DFT results

| crystal | space group | case | functional | remark | result |
|---|---|---|---|---|---|
| orthorhombic Sc4AsP2Te | Cmmm | - | HSE | - | lowest optical phonon at the zone centre (negative if imaginary) 106.2 cm⁻¹ |
| orthorhombic Pd4ZnCuAl2 | Cmmm | - | r²SCAN | - | lowest optical phonon at the zone centre (negative if imaginary) 18.89 cm⁻¹ |
| tetragonal Ag2CdSiSe4 | I-42m | -1% strain applied along the [001] axis | GGA-PBEsol | - | lowest optical phonon at the zone centre (negative if imaginary) 25.13 cm⁻¹ |
| hexagonal ordered Ti2Ga0.5Al0.5N | P-6m2 | - | PET-MAD-S 1.6 (machine-learned potential) | - | lowest optical phonon at the zone centre (negative if imaginary) 108.7 cm⁻¹ |
| Ir2Rh2Cu | Cm | at 5 GPa | GGA-PBEsol | - | lowest optical phonon at the zone centre (negative if imaginary) 150.0 cm⁻¹ |
| tetragonal SrHfO3 | - | +3% biaxial (001) strain at constant perpendicular cell length | GGA-PBEsol | - | lowest optical phonon at the zone centre (negative if imaginary) -96.68 cm⁻¹; mean electronic relative permittivity 4.468; long-wavelength refractive index (mean over directions) 2.114; birefringence (extraordinary less ordinary index) 0.030 |
| monoclinic SrMgO4 | C2 | - | MACE-MPA-0 (machine-learned potential) | - | lowest optical phonon at the zone centre (negative if imaginary) 128.3 cm⁻¹ |
| monoclinic Mg2CoZn2In | C2/m | - | HSE | - | lowest optical phonon at the zone centre (negative if imaginary) 48.03 cm⁻¹ |
| trigonal MgPb2Se3 | P-3m1 | - | HSE | - | lowest optical phonon at the zone centre (negative if imaginary) 46.72 cm⁻¹ |
| tetragonal Ni2P | I4/mcm | under 8 GPa | r²SCAN | - | lowest optical phonon at the zone centre (negative if imaginary) 28.43 cm⁻¹ |
| monoclinic Mg3Hg3Se2S4 | Cm | at the lattice parameters of Cd3Hg3Se2S4 | r²SCAN | - | lowest optical phonon at the zone centre (negative if imaginary) 26.15 cm⁻¹ |
| tetragonal LaMn2AlGaB | P4mm | - | r²SCAN | doubtful | lowest optical phonon at the zone centre (negative if imaginary) 115.6 cm⁻¹ |